First-principles data

According to r2SCAN, AgCu₂PSe₄ [I4̄2m, tetragonal] has a lattice parameter a of 5.787 Å, a unit-cell parameter c of 10.39 Å, a calculated density of 5.555 g/cc, an average distance from each atom to its closest neighbor of 2.347 Å and a minimum interatomic distance of 2.262 Å. At the r2SCAN+D3(BJ) level, In₃GaSe₂S₂ [Pm, monoclinic] shows a lattice parameter a of 6.720 Å, a lattice parameter b of 3.858 Å, a unit-cell parameter c of 8.514 Å, a calculated density of 4.950 g/cc, an average distance from each atom to its closest neighbor of 2.492 Å and a conventional unit cell angle β of 104.8 degrees. At the PBEsol level, a (001)-oriented film of Ge₃Te₄ (≈12-Å-thick layer) shows a lattice parameter a of 3.935 Å, a lattice parameter b of 15.40 Å, an average distance from each atom to its closest neighbor of 2.805 Å and a thickness excluding van der Waals radii of 10.04 Å. According to r2SCAN, Si_C in Ti₂GaC MAX phase [P6₃/mmc, hexagonal] (25% Si doping) has a lattice parameter a of 3.042 Å, a unit-cell parameter c of 14.22 Å, an average nearest-neighbor distance at the 6-coordinate dopant site of 2.692 Å and a lattice volume change on a per-atom basis of 4.729 %. At the r2SCAN level, Al_Ge (5-fold site) in Y₂CoNi₄Ge₃ (yttrium cobalt nickel germanide) [P4̄m2, tetragonal] (sublattice concentration 1/9) shows a lattice parameter a of 3.992 Å, a unit-cell parameter c of 9.737 Å, an average nearest-neighbor distance at the 5-coordinate dopant site of 2.386 Å and a lattice volume change on a per-atom basis of 0.279 %. According to r2SCAN, Sn substituting for Ga in Ti5Ru4Ga [P4/mmm] (1 in 4) has a lattice parameter a of 3.082 Å, a unit-cell parameter c of 15.57 Å, an average nearest-neighbor distance at the 14-coordinate dopant site of 2.947 Å and a lattice volume change on a per-atom basis of 1.257 %. According to r2SCAN, SrMg4AgZn2 [R-3m] has a lattice parameter a of 4.663 Å and a unit-cell parameter c of 29.27 Å. According to r2SCAN, Cd_Bi in rhombohedral BiAlO₃ (sublattice concentration 1/8) has a lattice parameter a of 5.349 Å, a unit-cell parameter c of 13.22 Å, an average nearest-neighbor distance at the 6-coordinate dopant site of 2.407 Å and a lattice volume change on a per-atom basis of -1.880 %. According to PBEsol, In substituting for Zn (site 1 of 2) in Mg8LaZn4 [I4/mmm] (1 in 16) has a lattice parameter a of 9.753 Å, a unit-cell parameter c of 5.521 Å, an average nearest-neighbor distance at the 10-coordinate dopant site of 2.946 Å and a lattice volume change on a per-atom basis of 1.032 %. At the r2SCAN level, Ge_Cr in intermetallic CrIr₃ [Pm3̄m, cubic] (sublattice concentration 1/8) shows a lattice parameter a of 3.811 Å, an average nearest-neighbor distance at the 12-coordinate dopant site of 2.731 Å and a lattice volume change on a per-atom basis of 0.375 %. At the r2SCAN level, intermetallic La₃Zn₂Sn₂ [Immm, orthorhombic] shows a lattice parameter a of 4.474 Å, a lattice parameter b of 4.632 Å and a unit-cell parameter c of 19.38 Å. According to r2SCAN, Sr_Ba in Ba₂CaF₆ (barium calcium fluoride) [Immm, orthorhombic] (sublattice concentration 1/8) has a lattice parameter a of 4.194 Å, a lattice parameter b of 5.955 Å, a unit-cell parameter c of 12.44 Å, an average nearest-neighbor distance at the 8-coordinate dopant site of 2.537 Å and a lattice volume change on a per-atom basis of -1.632 %. According to r2SCAN, Sn_Al (next to 2 Ni and 6 Ru) in intermetallic Ru₆NiAl₇ [R3̄, rhombohedral] (sublattice concentration 1/14) has a lattice parameter a of 11.19 Å, a unit-cell parameter c of 5.153 Å, an average nearest-neighbor distance at the 8-coordinate dopant site of 2.613 Å and a lattice volume change on a per-atom basis of 1.841 %. At the r2SCAN level, MgY3Ag4 [P4/mmm] shows a lattice parameter a of 5.018 Å and a unit-cell parameter c of 7.168 Å. At the r2SCAN level, In_Ag (next to 5 Ag and 7 Au) in intermetallic Au₇Ag₅ [C2/m, monoclinic] (sublattice concentration 1/15) shows a lattice parameter a of 12.44 Å, a lattice parameter b of 4.168 Å, a unit-cell parameter c of 9.091 Å, an average nearest-neighbor distance at the 12-coordinate dopant site of 2.929 Å and a lattice volume change on a per-atom basis of 0.494 %. At the HSE06 level, InAl₃Sb₄ (indium aluminum antimonide) [P1, triclinic] shows a lattice parameter a of 4.426 Å, a lattice parameter b of 7.660 Å, a unit-cell parameter c of 7.670 Å, a calculated density of 4.624 g/cc, an average distance from each atom to its closest neighbor of 2.683 Å and a Sb–neighbour distance averaged over the 4 closest atoms of 2.712 Å. According to r2SCAN, La₂CdAs₄ (lanthanum cadmium arsenide) [P4̄m2, tetragonal] has a lattice parameter a of 4.021 Å, a unit-cell parameter c of 10.98 Å, a calculated density of 6.450 g/cc, an average distance from each atom to its closest neighbor of 2.849 Å and a Cd–neighbour distance averaged over the 4 closest atoms of 2.708 Å. According to HSE06, H_O (next to 1 Au and 2 Mn) in MnAuO₃ (manganese gold oxide) [P1̄, triclinic] (sublattice concentration 1/18) (remark: not the ground state) has a lattice parameter a of 4.434 Å, a lattice parameter b of 6.019 Å, a unit-cell parameter c of 5.051 Å and a lattice volume change on a per-atom basis of 1.376 %. At the r2SCAN level, Ru_Nb in KNaLaNbO₅ [P4/nmm, tetragonal] (sublattice concentration 1/4) shows a lattice parameter a of 5.799 Å, a unit-cell parameter c of 8.217 Å, an average nearest-neighbor distance at the 5-coordinate dopant site of 1.914 Å and a lattice volume change on a per-atom basis of -0.553 %. At the HSE06 level, KGaTe2 [I-42d] shows a lattice parameter a of 7.843 Å, a unit-cell parameter c of 9.590 Å, a calculated density of 4.099 g/cc, an average distance from each atom to its closest neighbor of 2.848 Å and a Ga–neighbour distance averaged over the 4 closest atoms of 2.629 Å. At the rVV10 level, As_S (site 3 of 3) in HfSn₃S₃Se₅ [P3m1, trigonal] (sublattice concentration 1/9) shows a lattice parameter a of 3.859 Å, a unit-cell parameter c of 23.63 Å, an average nearest-neighbor distance at the 3-coordinate dopant site of 2.774 Å and a lattice volume change on a per-atom basis of -0.516 %. At the r2SCAN level, intermetallic MgHf₃Pt₂ [Pmc2₁, orthorhombic] shows a lattice parameter a of 4.500 Å, a lattice parameter b of 8.059 Å, a unit-cell parameter c of 6.567 Å, a calculated density of 13.25 g/cc, an average distance from each atom to its closest neighbor of 2.667 Å and a minimum interatomic distance of 2.631 Å. According to r2SCAN, Cd_In (site 1 of 3) in In₃Ga₃P₂Sb₄ [Cm, monoclinic] (sublattice concentration 1/9) has a lattice parameter a of 14.57 Å, a lattice parameter b of 4.297 Å, a unit-cell parameter c of 12.26 Å, an average nearest-neighbor distance at the 4-coordinate dopant site of 2.726 Å and a lattice volume change on a per-atom basis of -0.597 %. According to r2SCAN, Sn_Si in cubic perovskite strontium metasilicate (sublattice concentration 1/8) has a lattice parameter a of 3.711 Å, an average nearest-neighbor distance at the 6-coordinate dopant site of 2.000 Å and a lattice volume change on a per-atom basis of 4.437 %.